First-principles data

compound & space group & system & theory & density of states within about 0.2 eV of the Fermi energy [states/eV per atom] \\
\hline
Mg$_3$Au$_2$Cu & Cmmm & lattice fixed to that of Mg$_3$Ir$_2$Cu & mBEEF & 0.247 \\